A (212)-oriented surface of ZrIrPt$_2$ (space group #123) was studied in r2SCAN, where its work function equals 4.48 eV.
Within r2SCAN, the (0001) surface of Nb2Al2C (space group P-3m1) is found to have a work function of 4.18 eV.
A (131)-oriented surface of TiTa$_3$Si$_2$ (space group #65) was studied in r2SCAN, where its work function equals 4.32 eV.
A (101)-oriented surface of FeCoSi (space group #62) was studied in r2SCAN, where its work function equals 4.62 eV.
Within r2SCAN, a (111)-oriented surface of Nb$_3$Ag (space group #223) is found to have a work function of 3.85 eV.
A (110)-oriented surface of Fe$_5$Al$_8$ (space group #217) was studied in r2SCAN, where its work function equals 4.37 eV.
A (010)-oriented surface of Cu$_2$Ga$_4$(NH$_3$)$_2$Se$_7$ (space group #44) was studied in r2SCAN+rVV10, where its work function equals 1.45 eV.
Within r2SCAN, a (001)-oriented surface of Hf$_4$Nb$_6$InSn$_4$C$_8$ (space group #10) is found to have a work function of 4.36 eV.